First-principles data

NbGa3B2 (space group Amm2) was studied in r2SCAN, where its ΔH_f equals -0.31 eV/atom.

Within r2SCAN, Ca₅LaCo₆N₆ (space group #11) is found to have a ΔH_f of -0.73 eV/atom.

BaVSi₂O₆ (space group #87) was studied in r2SCAN+U, where its ΔH_f equals -2.98 eV/atom.

ZrGaSi₂ (space group #139) was studied in r2SCAN, where its ΔH_f equals -0.24 eV/atom.

Mg2ZrCr (space group P4/nmm) (no spin) was studied in r2SCAN, where its ΔH_f equals 0.12 eV/atom.

ThFeCo₄ (space group #187) was studied in r2SCAN, where its ΔH_f equals -0.05 eV/atom.

Within r2SCAN, TaMoCrC (space group #129) is found to have a ΔH_f of -0.33 eV/atom.

TiMoSi₂ (space group #62) (non-spin-polarized) was studied in r2SCAN, where its ΔH_f equals -0.46 eV/atom.

Within r2SCAN, BaSr₃Pt₅ (space group #57) is found to have a ΔH_f of -0.92 eV/atom.

Within r2SCAN+rVV10, Zn3Sb2As4 (space group P21/c) is found to have a ΔH_f of -0.16 eV/atom.

Within r2SCAN+rVV10, NiHfTe₄ (space group #157) is found to have a ΔH_f of -0.46 eV/atom.

Mo₇Si₃ (space group #119) was studied in r2SCAN, where its ΔH_f equals -0.27 eV/atom.

Within r2SCAN+rVV10, Cs₂Mn₄BeP₄ (space group #115) is found to have a ΔH_f of -0.52 eV/atom.

Y₃BiO₆ (space group #1) was studied in r2SCAN+rVV10, where its ΔH_f equals -3.26 eV/atom.

Within r2SCAN, CaAg₄O₃ (space group #166) is found to have a ΔH_f of -0.84 eV/atom.

Within r2SCAN, LiCuVO₄ (space group #74) is found to have a ΔH_f of -2.03 eV/atom.

MgGa₂GeO₆ (space group #146) was studied in r2SCAN, where its ΔH_f equals -2.19 eV/atom.

MgCoS₂ (space group #8) was studied in r2SCAN+rVV10, where its ΔH_f equals -1.07 eV/atom.

CoNi₃Si₂ (space group #31) was studied in r2SCAN, where its ΔH_f equals -0.47 eV/atom.

Ba₄TiIr₂O₁₂ (space group #166) was studied in PBE0, where its ΔH_f equals -2.11 eV/atom.

Lu₂RuO₅ (space group #8) was studied in r2SCAN, where its ΔH_f equals -2.76 eV/atom.

W₁₂Mo₁₃N₃₆ (space group #143) (non-spin-polarized) was studied in r2SCAN, where its ΔH_f equals -0.54 eV/atom.

Within r2SCAN+rVV10, ordered Sb₂Se₂.₅S₀.₅ (space group #164) is found to have a ΔH_f of -0.19 eV/atom.

KMn₃O₆ (space group #63) was studied in r2SCAN+U+rVV10, where its ΔH_f equals -1.96 eV/atom.